Computed values

Within HSE06, on r2SCAN's cells, cesium strontium sulfide (Cs34Sr7S24) (space group No. 1) is found to have a HSE06 hydrostatic gap deformation potential ∂Eg/∂ln V of -1.98 eV and a HSE06 band gap pressure coefficient of 121 meV per GPa.
cesium sodium telluride (Cs2Na4Te3) (space group No. 139) was studied in HSE06 under pressure (with r2SCAN's cells and pressures), where its HSE06 hydrostatic gap deformation potential ∂Eg/∂ln V equals -3.03 eV and its HSE06 volume deformation potential of the minimum direct band gap equals -3.36 eV.
Within HSE06 under pressure (with PBEsol's cells and pressures), Rb2MgZnBr6 (space group P4/m) is found to have a HSE06 hydrostatic gap deformation potential ∂Eg/∂ln V of -4.98 eV and a HSE06 volume deformation potential of the minimum direct band gap of -4.52 eV.
Within HSE06, on r2SCAN's cells, LiAuCl2 (space group R-3m) is found to have a HSE06 hydrostatic gap deformation potential ∂Eg/∂ln V of 2.33 eV and a pressure coefficient of the HSE06 band gap of -107.8 meV per GPa.
lithium thallium hafnium selenide (LiTlHfSe3) (space group No. 63) was studied in HSE06 under pressure (with r2SCAN's cells and pressures), where its HSE06 hydrostatic gap deformation potential ∂Eg/∂ln V equals 3.01 eV, its HSE06 volume deformation potential of the minimum direct band gap equals 3.32 eV and its magnitude of the HSE06 bandgap deformation potential aV equals 3.01 eV.
Cs2MgSiTe4 (space group I-42m) was studied in HSE06 under pressure (with r2SCAN+rVV10's cells and pressures), where its HSE06 hydrostatic gap deformation potential ∂Eg/∂ln V equals 2.34 eV and its HSE06 volume deformation potential of the minimum direct band gap equals 0.74 eV.
Sr2NI (space group No. 166) was studied in HSE06 under pressure (with r2SCAN's cells and pressures), where its HSE06 hydrostatic gap deformation potential ∂Eg/∂ln V equals -4.23 eV.
Within HSE06 under pressure (with r2SCAN's cells and pressures), Sr3PCl3 (space group Pm-3m) is found to have a HSE06 hydrostatic gap deformation potential ∂Eg/∂ln V of 2.50 eV and a HSE06 volume deformation potential of the minimum direct band gap of 2.50 eV.
cubic Cs2AgSbCl6 was studied in HSE06 under pressure (with r2SCAN+rVV10's cells and pressures), where its HSE06 hydrostatic gap deformation potential ∂Eg/∂ln V equals 2.65 eV and its HSE06 volume deformation potential of the minimum direct band gap equals 0.79 eV.
copper beryllium aluminum selenide (CuBe2AlSe4) (space group No. 82) was studied in HSE06 under pressure (with r2SCAN's cells and pressures), where its HSE06 hydrostatic gap deformation potential ∂Eg/∂ln V equals 1.53 eV and its HSE06 volume deformation potential of the minimum direct band gap equals 1.53 eV.
Within HSE06 under pressure (with r2SCAN's cells and pressures), cesium mercury chloride (CsHgCl3) (space group No. 140) is found to have a HSE06 hydrostatic gap deformation potential ∂Eg/∂ln V of 6.57 eV and a HSE06 volume deformation potential of the minimum direct band gap of 7.03 eV.
cesium tin oxide (Cs2SnO3) (space group No. 63) was studied in HSE06, on r2SCAN+rVV10's cells, where its HSE06 hydrostatic gap deformation potential ∂Eg/∂ln V equals -4.47 eV and its pressure coefficient of the HSE06 band gap equals 88.9 meV per GPa.
potassium thallium actinium selenide (K2TlAc3Se6) (space group No. 12) was studied in HSE06, on r2SCAN+rVV10's cells, where its HSE06 hydrostatic gap deformation potential ∂Eg/∂ln V equals 5.01 eV and its pressure coefficient of the HSE06 band gap equals -145.8 meV per GPa.
thallium gold chloride (TlAuCl4) (space group No. 15) was studied in HSE06 under pressure (with r2SCAN+rVV10's cells and pressures), where its HSE06 hydrostatic gap deformation potential ∂Eg/∂ln V equals 3.84 eV and its HSE06 volume deformation potential of the minimum direct band gap equals 3.84 eV.
cubic Rb2Se was studied in HSE06 under pressure (with r2SCAN+rVV10's cells and pressures), where its HSE06 hydrostatic gap deformation potential ∂Eg/∂ln V equals -2.10 eV and its HSE06 volume deformation potential of the minimum direct band gap equals -3.37 eV.
thallium magnesium iodide (TlMgI3) (space group No. 221) was studied in HSE06 under pressure (with r2SCAN's cells and pressures), where its HSE06 hydrostatic gap deformation potential ∂Eg/∂ln V equals -2.31 eV and its HSE06 volume deformation potential of the minimum direct band gap equals -3.37 eV.
Cs2NiI4 (space group P4/mmm) was studied in HSE06 under pressure (with r2SCAN+rVV10's cells and pressures), where its HSE06 hydrostatic gap deformation potential ∂Eg/∂ln V equals 2.05 eV and its HSE06 volume deformation potential of the minimum direct band gap equals -0.27 eV.
BaLaMgScTe5 (space group No. 36) was studied in HSE06, on r2SCAN's cells, where its HSE06 hydrostatic gap deformation potential ∂Eg/∂ln V equals 1.66 eV and its pressure coefficient of the HSE06 band gap equals -40.9 meV per GPa.
Within HSE06 under pressure (with r2SCAN's cells and pressures), CsCuBr2 (space group Cmcm) is found to have a HSE06 hydrostatic gap deformation potential ∂Eg/∂ln V of -2.45 eV and a HSE06 volume deformation potential of the minimum direct band gap of -2.45 eV.
double perovskite Cs2AgAsCl6 was studied in HSE06 under pressure (with r2SCAN's cells and pressures), where its HSE06 hydrostatic gap deformation potential ∂Eg/∂ln V equals 2.62 eV and its HSE06 volume deformation potential of the minimum direct band gap equals 0.58 eV.
Fr2SeBr6 (space group No. 225) was studied in HSE06 under pressure (with r2SCAN+rVV10's cells and pressures), where its HSE06 hydrostatic gap deformation potential ∂Eg/∂ln V equals 2.55 eV and its HSE06 volume deformation potential of the minimum direct band gap equals 1.60 eV.
K4WO4Te (space group No. 6) was studied in HSE06 under pressure (with r2SCAN+rVV10's cells and pressures), where its HSE06 hydrostatic gap deformation potential ∂Eg/∂ln V equals -3.62 eV and its HSE06 volume deformation potential of the minimum direct band gap equals -4.32 eV.